a Mo(110) coating on berlinite-structured GaPO₄(011̄2) was studied in r²SCAN+rVV10 with HSE06 band edges, where its electron barrier equals 2.52 eV.
Within r²SCAN+rVV10 with HSE06 band edges, an Al(111) coating on In₂O₃(110) (bixbyite type) is found to have an electron barrier of -0.45 eV.
Within r²SCAN with HSE06 band edges, ZrC on GaN(10-10) (remark: this method failed its lab check) is found to have an electron barrier of 0.90 eV and a hole barrier of 2.26 eV.
trigonal Se(101̄0) contacted by rhombohedral Zr₃O(0001) was studied in r²SCAN+rVV10 with HSE06 band edges (remark: this method failed a lab check: a barrier's change between two metals on one substrate), where its electron barrier equals 1.06 eV and its hole barrier equals 0.52 eV.
Within r²SCAN+rVV10 with HSE06 band edges, Mo(110)/1L WSSe (Se side down) (remark: this method failed a lab check: a barrier's change between two contacts, against spectra) is found to have an electron barrier of 0.891 eV and a hole barrier of 1.039 eV.
Within r²SCAN+rVV10 with HSE06 band edges, I41md NbAs(103) on Pnma ThSe2(001) (remark: this method failed a lab check: a barrier's change between two metals on one substrate) is found to have an electron barrier of 0.61 eV and a hole barrier of 0.44 eV.
Within r²SCAN+rVV10 with HSE06 band edges, Pt(111) on MgO(001) (rock salt structure) is found to have an electron barrier of 4.34 eV.
Within r²SCAN+rVV10 with HSE06 band edges, an Ir(111) coating on orthorhombic perovskite-structured NaTaO₃(120) is found to have an electron barrier of 1.31 eV.
orthorhombic BaSiO₃(001) contacted by hexagonal NiAs(101̄0) was studied in r²SCAN+rVV10 with HSE06 band edges (remark: this method failed a lab check: a barrier's change between two metals on one substrate), where its electron barrier equals 3.42 eV and its hole barrier equals 3.04 eV.
Within r²SCAN with HSE06 band edges, a film of IrO₂ on AlGaN₂(101̄0) (remark: this method failed its lab check) is found to have an electron barrier of 2.20 eV and a hole barrier of 1.98 eV.
Within r²SCAN+rVV10 with HSE06 band edges, hexagonal Si₃N₄(101̄0) contacted by cubic HoTl(100) (remark: this method failed a lab check: a barrier's change between two metals on one substrate; 4f levels left out) is found to have an electron barrier of 2.97 eV and a hole barrier of 2.82 eV.
Within r²SCAN+rVV10 with HSE06 band edges, Sc(0001)/1L SnSe (remark: the sheet didn't stay whole; this method failed a lab check: a barrier's change between two contacts, against spectra) is found to have an electron barrier of 0.803 eV and a hole barrier of 0.742 eV.
Pt(111) on HfO2(001) (tetragonal zirconia structure) was studied in r²SCAN+rVV10 with HSE06 band edges, where its electron barrier equals 2.58 eV. Measurements on Pt on HfO2 find a Schottky barrier for electrons of 3.3 eV (film, from band gap minus valence band offset, XPS).
Within r²SCAN+rVV10 with HSE06 band edges, tetragonal Bi₂MgO₆(110) contacted by hexagonal RhTe(101̄0) (remark: this method failed a lab check: a barrier's change between two metals on one substrate) is found to have an electron barrier of -0.79 eV and a hole barrier of 1.86 eV.
a film of RhIn on AlGaN₂(101̄0) was studied in r²SCAN with HSE06 band edges (remark: this method failed its lab check), where its electron barrier equals 2.43 eV and its hole barrier equals 1.76 eV.
Within r²SCAN+rVV10 with HSE06 band edges, Cd(0001) on LiNbO3(11−20) (lithium niobate structure) is found to have an electron barrier of 0.54 eV.
a film of PdGe on Si(110) was studied in r²SCAN with HSE06 band edges, where its electron barrier equals 0.55 eV and its hole barrier equals 0.56 eV.
Within r²SCAN+rVV10 with HSE06 band edges, orthorhombic Cu₂MgSiS₄(110) contacted by tetragonal TaAs(101) (remark: this method failed a lab check: a barrier's change between two metals on one substrate) is found to have an electron barrier of 1.75 eV and a hole barrier of 1.35 eV.
a film of NbPtSi on β-Ga₂O₃(001) was studied in r²SCAN with HSE06 band edges (remark: this method failed its lab check), where its electron barrier equals 0.43 eV and its hole barrier equals 3.76 eV.
Within r²SCAN+rVV10 with HSE06 band edges, a Pb(111) coating on zabuyelite-structured Li₂CO₃(001) is found to have an electron barrier of 3.39 eV.
a film of NiSi₂ on Si(001), with Ba segregation was studied in r²SCAN with HSE06 band edges (remark: this method failed its lab check), where its electron barrier equals -0.05 eV and its hole barrier equals 1.17 eV.
ScNi on CdSe(0001) was studied in r²SCAN with HSE06 band edges (remark: this method failed its lab check), where its electron barrier equals -0.33 eV and its hole barrier equals 1.75 eV.
Within r²SCAN with HSE06 band edges, a film of WGe₂ on Si(110) is found to have an electron barrier of 0.60 eV and a hole barrier of 0.52 eV.
a film of V₃Pt on AlAs(001) was studied in r²SCAN with HSE06 band edges (remark: this method failed its lab check), where its electron barrier equals 0.99 eV and its hole barrier equals 1.00 eV.